First-principles data

Task: estimate the G0W0@ωB97X-D3(BJ)//ωB97X-D3(BJ) result for gaseous Hacac (name: acetylacetone (enol)).
Answer: binding energy of occupied level 7, counted from the highest, with levels of like energy grouped 14.8 eV, binding energy of occupied level 8, counted from the highest, with levels of like energy grouped 14.8 eV, binding energy of occupied level 9, counted from the highest, with levels of like energy grouped 15.2 eV, binding energy of occupied level 10, counted from the highest, with levels of like energy grouped 15.6 eV, binding energy of occupied level 11, counted from the highest, with levels of like energy grouped 16.4 eV and binding energy of occupied level 12, counted from the highest, with levels of like energy grouped 16.8 eV

Q: What does DFT-HSE06 give for H at an interstitial site in amorphous Ga-Sn oxide (Ga:Sn = 1:1 at. ratio) (remark: a learned potential made the glass; not checked against measurements; the RPA puts such levels lower in energy; some of its traps are shallow in r2SCAN, and may ionise in a larger cell)?
A: The SD of the (+1/-1) CTL over sites is 0.18 eV and the σ[ε(+1/-1)] over sites, any downhill hops included for each charge state is 0.18 eV.